{"compound": "intermetallic Mg₅Sc₃", "space_group": "Cmmm, No. 65", "system": "lutetium at the scandium position (14-fold site), 1/12 substitution", "method": "r²SCAN", "unit-cell edge length a [Å]": 7.351, "lattice parameter b [Å]": 10.08, "unit cell dimension c [Å]": 5.006, "mean dopant-site bond length (CN = 14) [Å]": 3.338, "relative change in volume per atom [%]": 0.695}
{"compound": "RhSbS₃", "system": "nickel at the rhodium position in a sheet, 1/8 substitution", "method": "PET-OMat-S (machine-learned potential)", "energy of substitution [eV]": 0.7}
{"compound": "intermetallic Y₃Ag₂Al", "space_group": "P3̄m1, No. 164", "system": "(101̄0) slab, 4.4 Å thick layer", "method": "TM", "remark": "doubtful: it includes the strain energy of another functional's geometry", "surface energy σ [J/m²]": 1.4}
{"compound": "Mg2SeI2", "space_group": "P-3m1", "system": "sheet, 1 layer", "method": "HSE06+D3", "average nearest-neighbor distance ⟨d_NN⟩ [Å]": 2.818, "separation of the outermost nuclei along the surface normal [Å]": 6.500, "unit-cell edge length a [Å]": 4.005}
{"compound": "intermetallic PtPd₄Cu₃", "space_group": "Pmma, No. 51", "method": "r2SCAN+SOC", "average DOS within approximately ±0.4 eV of the Fermi level [states/eV per atom]": 0.830}
{"compound": "B2 NiAl", "system": "bismuth at the nickel position, 1/16 substitution", "method": "r²SCAN", "unit-cell edge length a [Å]": 2.916, "mean dopant-site bond length (CN = 8) [Å]": 2.736, "relative change in volume per atom [%]": 5.696}
{"compound": "PdSnSe₄ (palladium tin selenide)", "space_group": "C2/m, No. 12", "method": "HSE06+D3(BJ)", "calculated largest gap near E_F [eV]": 0.361, "calculated highest occupied to lowest unoccupied eigenvalue gap [eV]": 0.361}
{"compound": "Sr4GaSi3", "space_group": "Pmm2", "system": "Sn substituting for Ga, 1 in 4", "method": "GGA-PBEsol", "energy of substitution [eV]": -0.4}
{"compound": "Ag₂VAsO₆", "space_group": "P1̄, No. 2", "system": "cadmium at the silver position (3-fold site), 1/8 substitution", "method": "GGA-PBEsol", "unit-cell edge length a [Å]": 6.220, "lattice parameter b [Å]": 6.450, "unit cell dimension c [Å]": 7.234, "mean dopant-site bond length (CN = 2) [Å]": 2.194, "relative change in volume per atom [%]": -0.307}
{"compound": "CaF₂ (calcium fluoride)", "space_group": "P6̄2m, No. 189", "system": "neutral hydrogen in an interstitial position, 27-site supercell", "method": "GGA-PBEsol", "net spin magnetisation per cell [Bohr magnetons]": 1, "largest single-site spin moment (m_max) [Bohr magnetons]": 0.392}
{"compound": "BaTeS₃", "space_group": "Pnma, No. 62", "system": "(001) slab, 5.5 Å thick layer", "method": "r²SCAN", "surface energy σ [J/m²]": 0.3}
{"compound": "Ir3PtGa4", "space_group": "P4/mmm", "system": "(110) surface, 8.2 Å film", "method": "r²SCAN", "work function [eV]": 5.0}
{"compound": "intermetallic Mg₄CoIr₃Sn₄", "space_group": "I4̄2m, No. 121", "method": "LDA", "average DOS within approximately ±0.4 eV of the Fermi level [states/eV per atom]": 0.472}
{"compound": "CaMgGa2Al", "system": "(100) film, about 11 Å thick, with Sn for the outermost Al", "method": "GGA-PBEsol", "average DOS within approximately ±0.2 eV of the Fermi level [states/eV per atom]": 0.425}
{"compound": "intermetallic HfTaMnAu₉", "space_group": "I4/mmm, No. 139", "method": "N12", "average DOS within approximately ±0.4 eV of the Fermi level [states/eV per atom]": 1.051, "degree of spin polarisation around E_F [%]": -21.11, "largest single-site spin moment (m_max) [Bohr magnetons]": 3.977}
{"compound": "NaPSe₃", "space_group": "C2/m, No. 12", "method": "GGA-PBEsol", "static dielectric constant": 12}
{"compound": "Cu₂Cr₃AsS₈", "space_group": "R3̄m, No. 166", "system": "neutral hydrogen in an interstitial position, 28-site supercell", "method": "GGA-PBEsol", "average DOS within approximately ±0.4 eV of the Fermi level [states/eV per atom]": 0.304, "degree of spin polarisation around E_F [%]": 68.43, "net spin magnetisation per cell [Bohr magnetons]": 15.15, "largest single-site spin moment (m_max) [Bohr magnetons]": 2.484}
{"compound": "CsRbTe (cesium rubidium telluride)", "space_group": "P4/nmm, No. 129", "system": "selenium at the tellurium position, 1/8 substitution", "method": "r2SCAN+D4", "energy of substitution [eV]": -0.1}
{"compound": "intermetallic CaPdIn₄", "space_group": "P2₁/m, No. 11", "system": "neutral indium vacancy (next to 3 Ca, 6 In and 3 Pd), relative to the pure elements, supercell of 24 atoms", "method": "r²SCAN", "formation energy E_f [eV]": 1.6}
{"compound": "Au4In5Sn3", "space_group": "R3m", "system": "Cd substituting for In (site 1 of 5), 6.67% Cd", "method": "r²SCAN", "average DOS within approximately ±0.4 eV of the Fermi level [states/eV per atom]": 0.342}
{"compound": "ordered In₀.₆Ga₀.₄Te", "space_group": "I4/mmm, No. 139", "method": "GGA-PBEsol", "atomic volume [A^3/atom]": 27}
{"compound": "GdGa3O6", "space_group": "C2/m", "method": "SevenNet-0 (machine-learned potential)", "B_0 [GPa]": 120}
{"compound": "HfZr4Zn5", "space_group": "P4/mmm", "system": "Mo substituting for Hf, 1 in 4", "method": "HSE", "remark": "doubtful: it includes the strain energy of another functional's geometry", "energy of substitution [eV]": 1.8}
{"compound": "ordered Ga₀.₂₅Al₀.₇₅P₀.₅As₀.₅", "space_group": "P3m1, No. 156", "system": "neutral antisite aluminum on the phosphorus sublattice (next to 4 Al), 32-site supercell", "method": "HSE", "calculated largest gap near E_F [eV]": 0.731, "calculated highest occupied to lowest unoccupied eigenvalue gap [eV]": 0.000}
{"compound": "AgNiS₂ (silver nickel sulfide)", "space_group": "P6₃/mmc, No. 194", "method": "GGA-PBEsol", "average DOS within approximately ±0.2 eV of the Fermi level [states/eV per atom]": 0.605}
{"compound": "TaCoSi (tantalum cobalt silicide)", "space_group": "Pnma, No. 62", "system": "neutral antisite cobalt on the tantalum sublattice, 24-site supercell", "method": "r²SCAN", "average outward displacement of the defect's nearest neighbors [Å]": -0.035, "greatest distance moved by any host atom [Å]": 0.092}
{"compound": "Ba₂ZrSnO₆ (barium zirconium tin oxide)", "space_group": "Fm3̄m, No. 225", "system": "bismuth at the tin position, 1/4 substitution", "method": "SOGGA", "energy of substitution [eV]": 3.3}
{"compound": "intermetallic RbMgBi", "space_group": "P4/nmm, No. 129", "system": "antimony at the bismuth position, 1/8 substitution", "method": "r²SCAN", "calculated largest gap near E_F [eV]": 0.936, "calculated highest occupied to lowest unoccupied eigenvalue gap [eV]": 0.936}
{"compound": "Nb₂Cr₃Si (niobium chromium silicide)", "space_group": "P6₃/mmc, No. 194", "method": "HSE", "enthalpy of formation [eV/atom]": 0.1}
{"compound": "Cs2TeI4", "space_group": "I4/mmm", "system": "(101) surface, 19.3 Å film", "method": "HISS", "E_vac − E_VBM [eV]": 5.8}
{"compound": "intermetallic YZr₁₁Ti₁₂Ir₁₂", "space_group": "Cm, No. 8", "method": "HSE", "average DOS within approximately ±0.4 eV of the Fermi level [states/eV per atom]": 0.559}
{"compound": "TlInF₃ (thallium indium fluoride)", "space_group": "C2/m, No. 12", "system": "(110) slab, 8.4 Å thick layer", "method": "vdW-DF3-opt1", "electron affinity [eV]": 3.6}